Within the study of adsorption in HSE06 (starting from r2SCAN's structures), the (001) surface of CaRuSi2 [P21/m] is found to have an Ead of H using HSE06 of -0.24 eV, an Ead of N using HSE06 of -0.89 eV and a difference in adsorption energies (H minus N) at the HSE06 level of 0.65 eV.
Within the study of adsorption in HSE06 (starting from r2SCAN's structures), a (0 0 1) slab of tetragonal Cd2SiS4 [I-4] (slab: large) is found to have an Ead of H using HSE06 of 0.37 eV.
Within the study of adsorption in HSE06 (starting from r2SCAN+rVV10's structures), a (0 1 0) slab of monoclinic CsAlSe2 [C2/c] is found to have an Ead of H using HSE06 of 2.11 eV.
Within the study of adsorption in HSE06 (starting from r2SCAN's structures), a (1 1 0) slab of cubic Ba2BiScO6 [Fm-3m] is found to have an Ead of H using HSE06 of -2.40 eV.
Within the study of adsorption in HSE06 (starting from r2SCAN+rVV10's structures), a (1 0 2) slab of orthorhombic ZnSiAsP [I212121] is found to have an Ead of H using HSE06 of -0.52 eV.
Within the study of adsorption in HSE06 (starting from r2SCAN's structures), a (0 1 0) slab of monoclinic Cu2CdSiSeS3 [Cm] (remark: at this coverage) is found to have an Ead of H using HSE06 of 0.74 eV.
Within the study of adsorption in HSE06 (starting from r2SCAN+rVV10's structures), a (0 0 1) slab of monoclinic Tl2ZrTe3 [P21/m] (remark: at this coverage) is found to have an Ead of H using HSE06 of 1.13 eV.
The (010) surface of Rh6ZnIn5 [Cmmm] was studied in the study of adsorption in HSE06 (starting from r2SCAN's structures), where its Ead of H using HSE06 equals -0.47 eV, its adsorption energy E_ads of CO calculated with the HSE06 hybrid functional equals -1.941 eV and its HSE06-calculated ΔE_H* − ΔE_CO* equals 1.47 eV.
A (1 0 0) slab of monoclinic Sm2C2Te [C2/c] (slab: large) was studied in the study of adsorption in HSE06 (starting from r2SCAN's structures), where its Ead of H using HSE06 equals -0.13 eV.
Within the study of adsorption in HSE06 (starting from r2SCAN's structures), a (1 1 2) slab of tetragonal ZrCu6Si2 [P4/mmm] is found to have an Ead of H using HSE06 of -0.394 eV.
A (0 1 0) slab of orthorhombic Rh3B [Cmcm] was studied in the study of adsorption in HSE06 (starting from r2SCAN's structures), where its Ead of H using HSE06 equals -0.617 eV.
A (0 0 1) slab of tetragonal YRh3As [I4mm] was studied in the study of adsorption in HSE06 (starting from r2SCAN's structures), where its Ead of H using HSE06 equals -0.935 eV.
Within the study of adsorption in HSE06 (starting from r2SCAN's structures), a (0 0 1) slab of orthorhombic W3Be2B2 [Immm] (remark: on one of two sides that nearly tie) is found to have an Ead of H using HSE06 of -0.582 eV.
A (1 1 7) slab of one-dimensional long-period superstructure PdCu3 [P4/mmm] was studied in the study of adsorption in HSE06 (starting from r2SCAN's structures), where its Ead of H using HSE06 equals -0.49 eV, its adsorption energy E_ads of CO calculated with the HSE06 hybrid functional equals -1.278 eV and its HSE06-calculated ΔE_H* − ΔE_CO* equals 0.79 eV.
The (130) surface of Hf3GaN [Cmcm] was studied in the study of adsorption in HSE06 (starting from r2SCAN's structures), where its Ead of H using HSE06 equals -1.408 eV.
Within the study of adsorption in HSE06 (starting from r2SCAN's structures), a (1 0 0) slab of orthorhombic Ca5Ga2N4 [Cmce] is found to have an Ead of H using HSE06 of -1.01 eV.